DFT results

r²SCAN gives Cl at the O position (Cl_{O}) (site 2 of 2) in orthorhombic B2K3O6Y (Pnnm) (1 in 24) an energy of substitution of 4.87 eV.

HSE06 gives a neutral N vacancy (V_{N}) (site 1 of 3) in monoclinic AlN6Sc3Y2 (C2) (48-atom cell) a theoretical largest energy gap near the Fermi level of 0.955 eV and a theoretical energy separation between the highest filled and lowest empty states of 0.000 eV.

PBEsol predicts that a (100) slab of tetragonal AuCuSn (I4/mmm) (8.2 Å film) has a specific surface energy of 0.97 J m-2.

vdW-DF3-opt1 predicts that Fe at the Mo position (Fe_{Mo}) in A15 AlMo3 (8.33% Fe) has a density of states within about 0.4 eV of the Fermi energy of 0.575 states/eV per atom.

HISS gives a (101) slab of tetragonal AgBa4In (P4/mmm) (7.9 Å film) a work function of 2.38 eV.

LDA gives a (110) slab of cubic AuSn (Pm-3m) (7.4 Å film) (remark: doubtful: it includes the strain energy of another functional's geometry) a specific surface energy of 0.63 J m-2.

LDA gives Zn at the Ag position (Zn_{Ag}) in hexagonal AgAu5 (P-6m2) (1 in 4) a density of states within about 0.4 eV of the Fermi energy of 0.288 states/eV per atom.

r2SCAN-L predicts that tetragonal ClCsK2O (P4/mbm) has an enthalpy of formation of -1.49 eV atom⁻¹.

LDA predicts that a neutral Al vacancy (V_{Al}) (next to 12 Al, 1 Fe and 1 La) in triclinic Al11FeLa (P-1) (26-atom cell, from the pure elements) (remark: doubtful: it includes the strain energy of another functional's geometry) has an E_f of 1.06 eV.

HSE06 gives rhombohedral Ca2IrRh3 (R-3m) a density of states within about 0.4 eV of the Fermi energy of 0.525 states/eV per atom.

PBEsol predicts that a (111) slab of cubic Pt (Fm-3m) (9.0 Å film) has a density of states within about 0.2 eV of the Fermi energy of 1.873 states/eV per atom.

HSE06 predicts that a (100) slab of monoclinic CInZr3 (C2/m) (9.7 Å film) has a density of states within about 0.2 eV of the Fermi energy of 0.516 states/eV per atom.